compound	space group	case	method	remark	E_vac − EF [eV]	experimental value
ScNbGa2	P4/mmm	(110) surface, 10.2 Å film	DFT (PBEsol)	-	3.8	-
L12 TiNi3	-	(111) facet, 8.2 Å thick layer	DFT (LDA)	doubtful	5.2	-
WC-type NbN	P-6m2	(11-20) surface, 11.7 Å film	DFT (PBEsol)	-	3.8	NbN (phase not stated): work function = 3.92 eV
Pd2GeSi	Pmn2_1	(100) facet, 6.9 Å thick layer	DFT (PBEsol)	-	4.6	-
MoReS4	Pm	sheet, 1 layer thick	PBE+D3(BJ)	-	4.5	-
t-tellurium	-	(0001) facet, 11.9 Å thick layer	PBEsol+D3	-	5.4	Te (A8, P3121): work function = 4.73 eV (thermionic)
NiTe	-	(10-10) film, about 10 Å thick, with S for the outermost Te	SCAN	-	5.4	-
CsRb	Pm-3m	(110) facet, 8.1 Å thick layer	DFT (PBE)	-	2.1	-
1T-titanium(IV) selenide	P-3m1	sheet, 4 layers thick	DFT (LDA)	-	5.6	-
NbSiC2	P63mc	(10-10) surface, 5.5 Å film	DFT (r2SCAN)	-	4.2	-
NbWS4	Cm	sheet, 2 layers	rev-vdW-DF2	-	6.1	-
PtNi4	C2/m	(100) facet, 7.2 Å thick layer	DFT (PBEsol)	-	4.9	-
TaNb2N3	P-6m2	(11-20) facet, 7.3 Å thick layer	DFT (r2SCAN)	-	4.3	-
LaIrGe3	I4mm	(100) facet, 6.7 Å thick layer	DFT (r2SCAN)	-	4.1	-
NbMoS4	Cm	sheet, 1 layer	r²SCAN+D3(BJ)	-	6.2	-
WMoSi4	Imma	(110) facet, 7.8 Å thick layer	DFT (PBEsol)	-	4.9	-